Task: estimate the GW (G₀W₀@PBE) result for ordered Ge<sub>0.5</sub>Si<sub>0.5</sub>O<sub>2</sub> in Cmmm, orthorhombic (-2% uniaxial strain along [100]).
Answer: calculated smallest direct gap 5.690 eV

Q: What does DFT-PBEsol give for TaTiV2O8 in Cm (-3% biaxial strain in the (001) plane, other dimensions held) (remark: doubtful)?
A: The energy relative to the unstrained cell is 33.96 meV/atom.

Task: estimate the DFT-PBE result for YTaP<sub>2</sub>Cl<sub>2</sub> in R-3m, rhombohedral (at 6 GPa).
Answer: volume 19.1 Å³/atom

Q: What does DFT-PBEsol give for 4H-SiC (started as P63mc (form 1)) (remark: doubtful: it includes the strain energy of another functional's geometry)?
A: The energy relative to the P-6m2 structure is -562.6 meV/atom.

Task: estimate the LDA+U result for Sn<sub>7</sub>CuO<sub>8</sub> in Cm, monoclinic.
Answer: calculated band gap 0.00 eV

Task: estimate the DFT-PBE result for GeSi6 in R3m.
Answer: lattice constant a 3.892 Å, lattice constant c 66.73 Å, density 2.744 g/cm³ and mean distance to the nearest neighbour 2.375 Å

Task: estimate the MACE-MPA-0 (machine-learned potential) result for Al<sub>2</sub>NbRu<sub>3</sub> in P4/mmm, tetragonal.
Answer: lowest optical phonon at the zone centre (negative if imaginary) 106.3 cm⁻¹

Task: estimate the DFT (LDA) result for ReMoO<sub>6</sub> in P4/mmm, tetragonal.
Answer: volume 13.1 Å³/atom

Q: What does DFT-PBEsol give for RuNi in R-3m, rhombohedral?
A: The density of states within about 0.2 eV of the Fermi level is 1.337 states/eV per atom and the mean Fermi velocity is 3.662 10⁵ m/s.

Task: estimate the DFT-PBE result for BaSrNI in R3m, rhombohedral.
Answer: elastic constant C33 73.41 GPa, elastic constant C44 18.96 GPa, Poisson's ratio (Hill average) 0.277, longitudinal speed of sound in a polycrystal 3.581 km/s, transverse speed of sound in a polycrystal 1.987 km/s and elastic Debye temperature 211.0 K

Task: estimate the vdW-DF-cx result for cubic CsPbBr3 in Pm-3m.
Answer: energy of formation -1.65 eV/atom

Task: estimate the PBE+rVV10L result for AuCuSn2 in Pmma (-1.5% uniaxial strain along [010]).
Answer: density of states within about 0.2 eV of the Fermi level 0.363 states/eV per atom